| Crystal | Symmetry | Functional | Modulus of rigidity [GPa] | Modulus of elasticity in tension [GPa] |
|---|---|---|---|---|
| Li2Co3NbO8 | P4332 | r²SCAN+rVV10 | 70 | 182 |
| SrB2O4 | Pbcn | r²SCAN | 39 | 100 |
| La2IrGa | Amm2 | r²SCAN | 15 | 43 |
| ordered HgTe0.5S0.5 | R3m | r²SCAN+rVV10 | 9 | 24 |